First-principles data

With r2SCAN on HSE06 geometries, we obtain for an indium dopant on a silicon site in 4H-silicon carbide (4H polytype, charge 0, spin 1/2, on the hexagonal site of Si, about C1 symmetry, nucleus: C with 4 Si at 1.89 to 1.90 Å, 2.89 Å from the atom with the most spin) (remark: in a test radical the isotropic part was over 25% off the all-electron value) a carbon-13 contact hyperfine coupling of 16.9 MHz and a dipolar ¹³C hyperfine coupling constant T (A∥ = a_iso + 2T) of 10.5 MHz.

With HSE06+rVV10 on r2SCAN+rVV10 geometries, we obtain for one Mg atom on free-standing monolayer h-BN with a six-atom hole (one ring) (where it lands, in a periodic sheet of 66 atoms) a HOMO energy relative to the vacuum level on the atom's side of -5.80 eV and a bottom empty electronic level, measured from the vacuum level on the side where the atom sits of -3.39 eV.

With r2SCAN+rVV10, we obtain for the reaction Si-Si + HF → Si-F + H-Si of one molecule with one Si-Si bond in a-SiO_x with x = 1.5 (simulation cell: Si44O66) (at one 2.34 Å bond picked as typical, with the attacked Si bonded to 2 O and 2 Si, and the leaving Si to 4 Si at angles of 96°, 97° and 104° to the bond, with the molecule beside it, before it reacts) (remark: the glass is a bond-switching model) a net charge on the attacked Si by Bader partitioning of 1.57 e, a Bader charge q(Si) of the leaving atom of 0.28 e, a net Bader charge on the reacting molecule's F of -0.82 e and a partial charge (Bader) on the transferred H of 0.74 e.

With r2SCAN+rVV10, we obtain for pseudomorphic Ru on Ir(111) a biaxial misfit strain relative to the film's own hcp (0001) plane (tensile positive) of 0.5 %.

Calculations on a chlorine dopant on an oxygen site in ferroelectric lithium niobate with r²SCAN yield an unpaired-spin count for q = +1 of 0.0 and an unpaired-spin count for q = 0 of 1.

Calculations on vacancy-assisted silver migration in TiAl3 (titanium trialuminide) (space group I4/mmm) (on Al's site, paired with a vacancy of Al, rich limits set by the pure elements or spontaneous vacancies, ignoring other compounds) with PBEsol on r2SCAN geometries (remark: the same calculation in r2SCAN missed its lab check; diffusion in real samples may be far faster) yield an activation energy for diffusion including vacancy formation in the titanium-rich limit of 2.87 eV and an activation energy for diffusion including vacancy formation in the aluminum-rich limit of 3.41 eV.

Calculations on a lanthanum dopant on a hafnium site complexed with an interstitial hydrogen atom in monoclinic hafnia (space group P21/c) (charge -1, spin 1/2, about C1 symmetry, nucleus: O with 4 Hf at 2.12 to 2.22 Å, 2.15 Å from the atom with the most spin) with r2SCAN on HSE06 geometries (remark: this charge is never the stable one; in a test radical the isotropic part was over 25% off the all-electron value) yield a Fermi contact hyperfine coupling a_iso of ¹⁷O of -5.63 MHz and an anisotropic ¹⁷O hyperfine coupling constant b (A∥ = a + 2b) of -3.31 MHz.

Calculations on a-In-Ga-Zn-O (In:Ga:Zn = 5:1:3) containing an H_i defect (charge -1, as a hydroxyl whose O is bonded to Zn at 2.06 Å, In at 2.17 Å, In at 2.39 Å, with the next O 1.51 Å from H) with r²SCAN (remark: a learned potential made the glass; this method's wavenumbers just missed their lab check) yield a harmonic O-H stretching frequency of 2688 1/cm, an O–H bond length of 1.015 Å and a H Bader charge of 0.62 e.

With rev-vdW-DF2, we obtain for SiBr2 adsorbed on the Mo (111) facet (remark: this method missed its lab check on binding energies) a Gibbs adsorption energy within the harmonic approximation at 200 °C and 10 Pa of -2.40 eV, a Gibbs adsorption energy within the harmonic approximation at 300 °C and 10 Pa of -2.14 eV and a Gibbs adsorption energy within the harmonic approximation at 400 °C and 10 Pa of -1.89 eV.

Calculations on subsurface interstitial H under the Al/Ni-terminated NiAl(110) surface (the most weakly bound atom of an adsorbed layer of 10.0 H atoms/nm² (7 per cell), with the others left on the surface, most stable site up to 2.15 Å deep) with rev-vdW-DF2 (remark: this method missed its lab check on pure metals) yield a ΔE relative to on-surface H of 0.57 eV.

With r2SCAN+rVV10//rev-vdW-DF2, we obtain for the reaction 3 Ni(EtCp)2(g) + AlCl3(g) → Ni3Al(s) + 6 cyclo[C(CHCH3)CHCHCHCH](g) + 3/2 H2(g) + 3 HCl(g) (remark: this method missed its lab check, putting depositions too far uphill) a ZPE-uncorrected reaction energy (electronic energies only) of 7.64 eV, a ΔG_rxn (200 °C, each gas at 1 bar) of 2.25 eV, a ΔG_rxn (300 °C, each gas at 1 bar) of 1.31 eV and a ΔG_rxn (400 °C, each gas at 1 bar) of 0.36 eV.

Calculations on MoOCl4 adsorbed on a full inhibitor layer of bis(dimethylamino)dimethylsilane (bound by SiMe2(NMe2)2 → SiC4H12N* + C2H6N*; 1.1 per nm²), less one molecule per cell, on bare TiN(100) (1.78 nm² cell) with r2SCAN+rVV10 (remark: not checked against measurements; its electronic state is in doubt) yield an energy change on adsorption of the intact molecule (negative if bound) of -6.59 eV.